Calculated properties

PBEsol on HSE06 bands + SOC predicts that B2NP in Pmc2_1 (remark: doubtful) has an electron mobility perpendicular to the strained plane at 300 K of 722.0 cm²/Vs, a μ_h (300 K, directional average) of 892.0 cm²/Vs and an average hole drift mobility in the plane of strain at 300 K of 391.7 cm²/Vs. PBEsol on HSE06 bands + SOC gives GaBP2 in P3m1 (+2.4% biaxial strain in the (10-10) plane) (remark: doubtful) an electron mobility perpendicular to the strained plane at 300 K of 342.2 cm²/Vs.